Computed values

r2SCAN predicts that the Co-decorated Σ3(112)/[1-10] STGB in fcc-Cu (substituting for Cu, 6.39 solute atoms per nm²) (remark: the solute's site lies off the boundary plane) has a shortest Co–Cu interatomic distance of 2.45 Å, a nearest-neighbour Co–Co spacing (minimum) of 2.53 Å, a Q_Bader of solute Co of 0.18 e, an extra boundary-normal displacement of the grains compared with the clean boundary (positive = expansion) of 0.03 Å and a magnetic moment of the Co impurity of 1.87 Bohr magnetons.